Simulation summary

crystal, symmetry, case, theory, remark, CBM depth below vacuum [eV]
PbFe2SnO6, Pmn21, "(110) surface, 8.9 Å film", HSE06 hybrid DFT, not the ground state; doubtful, 5.1